First-principles data

[PBEsol] BSi2P (I-42d): bulk modulus = 124 GPa
[PBEsol] B4Nb3 (Immm, #71), +4.5% shear strain between [010] and [001]: lowest optical phonon at the zone centre (negative if imaginary) = 199.4 cm⁻¹
[vdW-DF-cx] GeLaPt (I41md, #109): density of states within about 0.2 eV of the Fermi level = 0.628 states/eV per atom
[PET-OMAD-S (machine-learned potential)] stannite Cu2CdSnS4 (I-42m): elastic constant C44 = 31.06 GPa, Poisson's ratio (Hill average) = 0.355, longitudinal speed of sound in a polycrystal = 4.577 km/s, transverse speed of sound in a polycrystal = 2.171 km/s, elastic Debye temperature = 264.9 K
[r²SCAN] AgGaPt2 (P4/mmm, #123): volume = 15 Å³/atom
[optB88-vdW] Nb3TaW2Zn2 (I4mm, #107) (remark: doubtful: it includes the strain energy of another functional's geometry): energy of mixing from Nb2WZn and Ta2WZn in the P4/mmm structure = 0.452 meV/atom
[PET-OMat-S (machine-learned potential)] wolframite-type GaO4Ta: bulk modulus = 193 GPa
[PBEsol] HfO6ScTa (P42nm, #102): hole mass (harmonic mean over directions) = 2.101 m_e, shear modulus (Hill average) = 99.76 GPa, Young's modulus (Hill average) = 258.9 GPa, elastic constant C11 = 268.7 GPa, elastic constant C12 = 188.4 GPa
[SevenNet-0 (machine-learned potential)] Cs3AsO4 (P63): shear modulus (Hill average) = 3.84 GPa, Young's modulus (Hill average) = 10.26 GPa, elastic constant C11 = 12.35 GPa, elastic constant C12 = 8.40 GPa, elastic constant C13 = 8.43 GPa, elastic constant C33 = 20.09 GPa
[mBEEF] BaCdSn2Te4 (P2/m, #10): volume = 34 Å³/atom
[HSE06] Cu2Ga3NiZr3 (P-62m, #189): volume = 16 Å³/atom
[HSE06] N3Ru5W (P3m1, #156): formation energy = 0.5 eV/atom